triclinic Al₄Y₄O₁₁ (P1) / DD-RSH-CAM with spin-orbit coupling / computed DD-RSH-CAM direct–fundamental gap difference Eg,dir − Eg 0.24 eV
Ni(NO3)2 (Pa-3), temperature: 300 / Boltzmann equation in the hybrid HSE06 (remark: without scattering by spins) / average lattice thermal conductivity at 300 K from the Boltzmann transport equation (HSE06) 1.98 W/mK / HSE06 Boltzmann-transport lattice thermal conductivity κl along the poorest-conducting direction at 300 K 1.98 W/mK / κL,max/κL,min at 300 K (HSE06, BTE) 1.00
tetragonal Re₂TaB (I-4) / DFT-r2SCAN / elastic shear modulus 108 GPa / tensile modulus 291 GPa
cubic Al₂AuLi(110) surface (Fm-3m) / DFT-r2SCAN / workfunction 3.36 eV
monoclinic Cd₃HgGeTe₆ (P2₁) / DFT-HSE06 / net magnetic moment μ 0.00 μ_B/atom
triclinic CuK₃O₃(101) surface (P-1) / r2SCAN+U / specific surface energy 0.39 J/m2
Ba6PbO8 (Fm-3m), (311) surface / DFT-r2SCAN / specific surface energy 0.65 J/m2
rhombohedral HfMgH₄ (R-3m) / DFT-r2SCAN / cell volume per atom 8.5 Å³ per atom
triclinic V₂Ti₂CrO₈ (P1) / r2SCAN+U with the gap of HSE06, with independent particles / film extinction coefficient at 193 nm 1.12 / Re(ñ) of the film at 193 nm 2.26
rhombohedral CrLaO₃ (R-3c) / r2SCAN+U / net magnetic moment μ 0.00 μ_B/atom
B2 RhY (Pm-3m) / r2SCAN, harmonic / lowest zone-centre optical mode frequency calculated with r2SCAN (negative if imaginary) 144 cm^-1 / ω_max(Γ) (r2SCAN, no LO-TO splitting) 144 cm^-1 / minimum r2SCAN phonon frequency at cell-doubling zone-boundary points (negative if imaginary) 87 cm^-1 / r2SCAN imaginary soft-mode frequency (most negative value, 0 if none) 0 cm^-1 / highest phonon frequency calculated with r2SCAN 214 cm^-1 / avg. phonon freq. (DFT, r2SCAN) 128 cm^-1
cubic Sn₅Cd₆As₁₂ (I-43m) / r2SCAN+rVV10 / bulk modulus K 50 GPa
tetragonal Ti₄La₂PbO₁₂ (I4/mmm) / DFT-HSE06 / cell volume per atom 12.3 Å³ per atom
AgAuO3 (C2) / r2SCAN+rVV10 / cell volume per atom 12.7 Å³ per atom
monoclinic GaAs₃ (Pm), no spin / r2SCAN+rVV10 / cell volume per atom 23.8 Å³ per atom
cubic BSb (F-43m) / r2SCAN with independent particles and G0W0's gap, at 589 nm / optical birefringence at λ = 589 nm (provided ħω is below the direct bandgap) 0.000 / index of refraction at λ = 589 nm (if hν is below the direct bandgap) 3.40
HfTi3O8 (P-1) / DFT-r2SCAN / phonon thermal conductivity κph in the direction where it is highest, from the Boltzmann equation with r2SCAN at 300 K 4.19 W/mK
trigonal ZnZrAs₂ (P3m1) / DFT-HSE06 / computed Eg 0.00 eV
trigonal Ru₃Ti₂Ge (P-3m1) / DFT-r2SCAN / bulk modulus K 242 GPa
rhombohedral BeZnSe₂ (R3m) / DFT-HSE06 / HSE06 Raman efficiency of the most intense line above 50 cm⁻¹ 152.7 10⁻⁹ per cm and steradian / HSE06 differential Raman cross section per unit volume summed over all non-LO lines above 50 cm⁻¹ 457.1 10⁻⁹ per cm and steradian / fraction of the total integrated Raman intensity in the strongest peak (HSE06) 33 % / ω_max(Γ) in HSE06 without LO-TO splitting 521 cm^-1
rhombohedral AlGaO₃ (R-3) / MPB, on r2SCAN with the gap of HSE06 / shortest anomalous-dispersion wavelength λ_min of a waveguide 519 nm
orthorhombic IBr (Cmcm) / HSE06+D3 / net magnetic moment μ 0.00 μ_B/atom
monoclinic Be₁₀Mn₄MgAs₁₀ (C2/m) / MS2 / enthalpy of formation -0.20 eV per atom
cubic Bi₂Si₂O₇ (Fd-3m) / DFT-HSE06 / enthalpy of formation -1.81 eV per atom
HgSe3 (C2), temperature: 600, bands: hse06, carriers: electrons, doping: 19 / phonons at Γ and the response to a field (r2SCAN+rVV10) / static dielectric constant used in AMSET 15.3 / effective polar optical phonon energy 11 meV
monoclinic Bi₃BaO₄SeI (C2/m) / Meep, on r2SCAN with the gap of HSE06 / wire-grid ER (248 nm) 39.3 dB / TM transmittance of the wire grid at 248 nm 42 %
hexagonal NbSc₃As₄ (P6₃/mmc) / DFT-PBEsol / elastic shear modulus 64 GPa / tensile modulus 160 GPa
hexagonal Cd₃Pt₂Rb (P6/mmm) / DFT-r2SCAN / ρ 9.10 g/cc / formation energy with respect to competing phases 60 meV per atom / E_coh per atom 2.84 eV per atom / DOS at EF 0.26 per eV per atom
2H-GaAs(11-20) surface / DFT-r2SCAN / specific surface energy 0.63 J/m2 [measured: GaAs (zinc-blende, F-43m): surface energy = 0.86 J/m² ((110) face)]
tetragonal SnInAg₄CsAs₄Se₁₂ (I-4) / r2SCAN+rVV10 / computed minimum direct energy gap 1.02 eV
monoclinic CuLaTeSe (P2₁/c) / r2SCAN+rVV10 / enthalpy of formation -1.42 eV per atom
cubic CsGeCl₃ (I-43m), wavelength: 430, thickness: 500, diameter: 20, bias: 1.2, gap: HSE06, bands: semilocal / HSE06, with r2SCAN's spin-orbit correction / computed photodiode band gap 2.19 eV